Compound & Symmetry & Method & Result \\
\hline
C$_{6}$H$_{9}$Br$_{2}$IN$_{2}$ & P-1 & r2SCAN+rVV10 & mean Bader basin volume V$_{Bader}$ of C 9.6 Å3; mean Bader basin volume V$_{Bader}$ of H 5.2 Å3; mean Bader basin volume V$_{Bader}$ of N 14.7 Å3; mean Bader basin volume V$_{Bader}$ of I 42.0 Å3; mean Bader basin volume V$_{Bader}$ of Br 38.7 Å3 \\
PZT 60/40 (Pb$_{5}$Zr$_{3}$Ti$_{2}$O$_{15}$) & Cmm2 & r2SCAN shifted to the HSE06 gap & direct absorption onset at α = 1 μm⁻¹ 4.21 eV; calculated offset of the absorption onset above the band gap 0.83 eV; direct absorption onset at α = 10 μm⁻¹ 4.55 eV; optical absorption coefficient for vertical transitions at a wavelength of 589 nm 0.00 per μm; ideal solar cell efficiency for a 0.5 μm thick absorber with direct absorption only 0.0 % \\